- RhCuGa2 (Fm-3m, No. 225): DFT (r2SCAN) bulk modulus B 164 GPa
- PdTi2O6 (P4_2/mnm, No. 136): r²SCAN+U bulk modulus B 232 GPa
- Ca7CoPt24O48 (Cmmm, No. 65): DFT (r2SCAN) bulk modulus B 209 GPa
- OsPdSb6 (C2/m, No. 12): r²SCAN+rVV10 bulk modulus B 99 GPa